Computed values

1. Tl-substituted 4H-SiC (P63mc, 2.78% of C atoms replaced, dopant density 1.3×10²¹ cm⁻³), periodic array of neutral dopants, site beside 4 Si (hexagonal), at the undoped r2SCAN lattice, site symmetry 3m, no spin-orbit coupling: TASK on r2SCAN geometries (remark: not checked against measurements; another form is close in energy, and other methods may prefer it) doping-induced shift of the lowest sublevel of the split Ec (minority spin, ↓) -0.030 eV, minority-spin spectral weight of the lowest CBM sublevel 72 %, doping-induced conduction-band-edge shift ΔEc for the second-lowest split component (minority spin) 0.205 eV, CBM spectral weight in the second lowest of its split levels (minority spin) 13 %
2. S-substituted 4H-SiC (P63mc, 2.78% of C atoms replaced, dopant density 1.3×10²¹ cm⁻³), periodic array of neutral dopants, site beside 4 Si (hexagonal), at the undoped r2SCAN lattice, site symmetry m, no spin-orbit coupling: TASK on r2SCAN geometries (remark: not checked against measurements; another form is close in energy, and other methods may prefer it; the conduction band edge is ill-defined) shift of the lowest split CBM level upon doping -0.842 eV, spectral weight of the lowest level formed by splitting of the conduction band edge Ec 33 %, dopant-induced shift of the second-lowest CBM sublevel -0.031 eV, unfolded spectral weight of the second-lowest component of the split conduction band minimum 46 %, energy shift due to doping of the third-lowest-lying level of the split conduction band bottom 0.459 eV, third-lowest split CB-edge level spectral weight 15 %
3. SiC (polytype 4H, P63mc) with 7.6×10²⁰ cm⁻³ of Ti impurities at 1.56% occupancy of the Si sublattice, periodic array of neutral dopants, site beside 4 C (quasi-cubic), at the undoped r2SCAN lattice, site symmetry 3m, no spin-orbit coupling: DFT (r2SCAN) (remark: not checked against measurements; another form is close in energy, and other methods may prefer it) shift of the lowest split CBM level upon doping -0.081 eV, spectral weight of the lowest level formed by splitting of the conduction band edge Ec 51 %, dopant-induced shift of the second-lowest CBM sublevel 0.001 eV, unfolded spectral weight of the second-lowest component of the split conduction band minimum 35 %, energy shift due to doping of the third-lowest-lying level of the split conduction band bottom 0.219 eV, third-lowest split CB-edge level spectral weight 8 %
4. heavily doped InGaZnO4 (R3m) in which 1.4×10²¹ arsenic atoms per cm³ replace 11.1% of the indium atoms, crystal with Ga and Zn in separate layers, periodic array of neutral dopants, at the undoped r2SCAN lattice, site symmetry m, no spin-orbit coupling: DFT (r2SCAN) (remark: not checked against measurements; another form is close in energy, and other methods may prefer it; the conduction band edge is ill-defined) shift of the lowest split CBM level upon doping -1.189 eV, spectral weight of the lowest level formed by splitting of the conduction band edge Ec 30 %, dopant-induced shift of the second-lowest CBM sublevel 0.437 eV, unfolded spectral weight of the second-lowest component of the split conduction band minimum 67 %
5. F-43m AlP host with sulfur incorporated at 3.12% of the phosphorus lattice positions (7.6×10²⁰ cm⁻³), periodic array of neutral dopants, at the undoped r2SCAN lattice, no spin-orbit coupling: LAK on r2SCAN geometries (remark: not checked against measurements) shift of the lowest split CBM level upon doping -0.116 eV, spectral weight of the lowest level formed by splitting of the conduction band edge Ec 32 %, dopant-induced shift of the second-lowest CBM sublevel -0.005 eV, unfolded spectral weight of the second-lowest component of the split conduction band minimum 67 %
6. heavily carbon-doped GaSb (F-43m, 1.1×10²¹ dopant atoms/cm³ on 6.25% of the antimony sites), periodic array of neutral dopants, at the undoped r2SCAN+rVV10 lattice, no spin-orbit coupling: LAK on r2SCAN geometries (remark: not checked against measurements) shift of the lowest split CBM level upon doping -0.465 eV, spectral weight of the lowest level formed by splitting of the conduction band edge Ec 79 %, dopant-induced shift of the second-lowest CBM sublevel 1.408 eV, unfolded spectral weight of the second-lowest component of the split conduction band minimum 11 %
7. hexagonal MoTe2 (2H, P63/mmc) with 6.25% S occupancy of the Te site (1.6×10²¹ S atoms/cm³), bulk layered crystal, periodic array of neutral dopants, at the undoped r2SCAN+rVV10 lattice, no spin-orbit coupling: LAK on r2SCAN+rVV10 geometries (remark: not checked against measurements; the conduction band edge is ill-defined) shift of the lowest split CBM level upon doping -0.041 eV, spectral weight of the lowest level formed by splitting of the conduction band edge Ec 44 %, dopant-induced shift of the second-lowest CBM sublevel 0.099 eV, unfolded spectral weight of the second-lowest component of the split conduction band minimum 51 %
8. C-doped 2H-MoS2 (P63/mmc) with 2.08% of S sites substituted (7.7×10²⁰ cm⁻³), bulk layered crystal, periodic array of neutral dopants, at the undoped r2SCAN+rVV10 lattice, no spin-orbit coupling: HSE06 on r2SCAN+rVV10 geometries (remark: not checked against measurements) shift of the lowest split CBM level upon doping 0.029 eV, spectral weight of the lowest level formed by splitting of the conduction band edge Ec 64 %, dopant-induced shift of the second-lowest CBM sublevel 0.102 eV, unfolded spectral weight of the second-lowest component of the split conduction band minimum 18 %, energy shift due to doping of the third-lowest-lying level of the split conduction band bottom 0.342 eV, third-lowest split CB-edge level spectral weight 8 %
9. crystalline InAlP2 (P-4m2) with 3.4×10²⁰ cm⁻³ of C impurities at 3.12% In-site occupancy, ordered alloy, periodic array of neutral dopants, at the undoped r2SCAN lattice, site symmetry m, no spin-orbit coupling: TASK on r2SCAN geometries (remark: not checked against measurements; another form is close in energy, and other methods may prefer it) doping-induced shift of the lowest sublevel of the split Ec (minority spin, ↓) 0.010 eV, minority-spin spectral weight of the lowest CBM sublevel 56 %, doping-induced conduction-band-edge shift ΔEc for the second-lowest split component (minority spin) 0.140 eV, CBM spectral weight in the second lowest of its split levels (minority spin) 29 %